At the r2SCAN+rVV10 level, a tetragonal P4mm PbTiO₃(001) ferroelectric capacitor with Pt(001) electrodes under short-circuit boundary conditions (17 cation planes thick, ending in TiO2, fcc Pt strained to fit the film, abrupt single-domain model, with Nb in place of all the outermost cations at its top interface, polarized toward the top interface, at the interface that the polarization points toward) (remark: not checked against measurements) shows an area-normalised count of contacts from film niobium to electrode platinum of 26.6 per nm², a minimum d(Nb–Pt) across the interface (film Nb, electrode Pt) of 2.87 angstrom and a mean interfacial bond length between film Nb and electrode Pt of 2.87 angstrom.